Compound, Symmetry, System, Functional, Remark, Formation energy [eV]
orthorhombic Pb4F7I, "Cmcm, No. 63", "neutral F vacancy (VF) (11-fold site), vs. pure elements, 24 atoms/cell", SevenNet-l3i5 (machine-learned potential), -, 3.91
tetragonal BaPtIrGe2, "I-4m2, No. 119", "neutral native Ir interstitial (Ir_i), vs. pure elements, 25 atoms/cell", rev-vdW-DF2, doubtful: it includes the strain energy of another functional's geometry, 2.61
tetragonal Ag9ZnIn2, "P4/mmm, No. 123", "neutral In vacancy (VIn), vs. pure elements, 24 atoms/cell", PBEsol, -, 1.05
ZrTi3C3N, R3m, "neutral Ti vacancy (site 3 of 3), 32-atom cell, from the pure elements", PBEsol, -, 7.30